First-principles data

Calculations on cubic calcium sulfide CaS [Fm3̄m, #225] (in the CaSe lattice) with DFT (PBE) yield a static dielectric constant of 17.9. As measured, unstrained CaS (Fm-3m) has a static permittivity of 9.3.
Calculations on the aluminum arsenide AlAs with DFT (r2SCAN) yield a static dielectric constant of 10.2. Measurements on it find a static permittivity of 10.1 (zincblende, 298 K).
With DFT (r2SCAN), we obtain for CdS [P63mc] a static dielectric constant of 9.0. When CdS (wurtzite, zincblende) is measured, the static permittivity is 8.9 (300 K).
Calculations on thortveitite-type In₂Si₂O₇ (at p = 6 GPa) with DFT (PBEsol) yield a static dielectric constant of 9.8.